First-principles data

* amorphous In-Zn oxide (In:Zn = 1:3), nearest metal to an H on metal at an O vacancy holding one H (charge -1; with two electrons trapped on metals): HSE06 on r2SCAN geometries (remark: such values missed their lab check; a learned potential made the glass; most sites may ionize in a larger cell; some sites aren't minima in HSE06; some sites include a lasting rearrangement of the glass; most sites are probably less stable than at charge +1) magnitude of the ⁶⁷Zn quadrupole coupling constant C_Q, averaged over 23 sites where the metal is Zn 21.4 MHz, unsigned ⁶⁷Zn QCC (C_Q), min. over 23 Zn sites 11.7 MHz, 23-site maximum of the magnitude of C_Q = eQV_zz/h for Zn-67 where the atom in question is Zn 34.9 MHz, variability (1 SD) in the magnitude of the ⁶⁷Zn QCC (C_Q) across 23 Zn-occupied sites 6.1 MHz
* amorphous In-Zn-O with In:Zn = 1:2, nearest metal to an H on metal at interstitial H (charge -1): LAK on r2SCAN geometries (remark: such values missed their lab check; a learned potential made the glass; some sites may ionize in a larger cell; some sites aren't minima in HSE06; some sites include a lasting rearrangement of the glass; most sites probably have a lower form) magnitude of the ⁶⁷Zn quadrupole coupling constant C_Q, averaged over 24 sites where the metal is Zn 19.2 MHz, unsigned ⁶⁷Zn QCC (C_Q), min. over 24 Zn sites 8.5 MHz, 24-site maximum of the magnitude of C_Q = eQV_zz/h for Zn-67 where the atom in question is Zn 33.2 MHz, variability (1 SD) in the magnitude of the ⁶⁷Zn QCC (C_Q) across 24 Zn-occupied sites 6.9 MHz, ⁶⁷Zn NQCC magnitude abs(C_Q), averaged over the 15 sites where it is bonded to 3 O and 1 H 20.9 MHz, ⁶⁷Zn NQCC magnitude abs(C_Q), averaged over the 9 sites where it is bonded to 4 O and 1 H 16.4 MHz